Calculated properties

Crystal	Space group	System	Functional	Result	experimental value
cubic ordered Sr0.25Ca0.75Cl2	No. 221	-	r²SCAN	incompressibility 42 GPa	-
CsIr5S8	C2/m	-	r²SCAN	average volume per atom 19.4 Å^3/atom	-
Al2WO6	P42/mnm	-	DD-r²SCANH with spin-orbit coupling	calculated VBM–CBM gap 3.89 eV	-
monoclinic BaSr2Pt3H12	No. 15	-	r²SCAN+rVV10	average volume per atom 12.6 Å^3/atom	-
Fe2Sb4O(CO2)4F24	C2	-	r²SCAN+U+rVV10	calculated lowest direct bandgap 3.12 eV	-
tetragonal Mg2VO3	No. 139	(110) surface plane	r²SCAN	valence band maximum below the vacuum level 1.56 eV	-
tetragonal HgGaAlSiAs4	No. 82	-	r²SCAN	formation energy -0.26 eV per atom	-
cubic Na3PO4	No. 218	-	r²SCAN	D_calc 2.66 g/cm3; ΔE vs. competing phases 46 meV per atom; E_coh 4.57 eV per atom	Na3PO4 (P-421c): cohesive energy 3550.7 kJ/mol, or 4.6 eV per atom (enthalpy of atomisation at 298 K)
BaBi2O6	P-31m	-	HSE06	calculated lowest direct bandgap 2.85 eV; calculated band gap with SOC 2.84 eV	band gap 1.93 eV (PbSb2O6 type), optical gap 1.93 eV (diffuse reflectance)
DyMg2Rh3	P-3m1	-	PBEsol	average volume per atom 16.1 Å^3/atom	-
tetragonal Nb3Cu	No. 129	(110) surface plane	r²SCAN	WF 4.53 eV	-
monoclinic Sr3La2Al2O7(O2)2	No. 15	-	HSE06	ω of the strongest Raman mode in HSE06 961 cm^-1; HSE06-calculated scattering efficiency S of the strongest Raman band above 50 cm⁻¹ 58.7 10⁻⁹ per cm and steradian; total Raman dS/dΩ (HSE06, non-LO modes with ω > 50 cm⁻¹) 213.1 10⁻⁹ per cm and steradian; HSE06 area fraction of the strongest peak in the Raman spectrum 28 %; highest Γ-point phonon frequency without LO–TO splitting (HSE06) 961 cm^-1	-
InS	R3m	-	r²SCAN+rVV10 with independent particles and HSE06's gap, where absorption reaches 1 per μm	photon energy at which the absorption coefficient reaches 1 μm⁻¹ 1.74 eV	-
orthorhombic CaMg2P2	No. 62	-	a fit to the RPA's screening (on r²SCAN's bands)	range-separation parameter 1.18 Å⁻¹	-
monoclinic Pt3HfO8	No. 10	temperature: 300, mass of: O, mass: 40.0	Boltzmann equation in r²SCAN, with O's mass set to 40	directionally averaged κL at 300 K from the r2SCAN phonon BTE with one element's mass altered 27.46 W/m·K; largest eigenvalue of κ_lat (r2SCAN, phonon BTE, T = 300 K, one element's mass altered) 53.41 W/m·K; lowest directional κL at 300 K (r2SCAN, phonon BTE, mass of one element altered) 8.09 W/m·K; lattice thermal conductivity anisotropy κ_max/κ_min at 300 K with one element's mass changed (BTE, r2SCAN) 6.60; κ_lat (avg., isotopically pure, 300 K, r2SCAN-BTE, mass of one element modified) 27.63 W/m·K; mean relative phonon linewidth at 300 K (BTE, r2SCAN, one element's mass changed) 0.57 %	-
orthorhombic SrTcO3	-	gap: HSE06, wavelength: 355, period: 100, width: 30, height: 150	Meep, on r²SCAN with the gap of HSE06	wire-grid polarizer extinction ratio at 355 nm 31.8 dB; pass-axis transmittance of the wire grid at 355 nm 63 %	-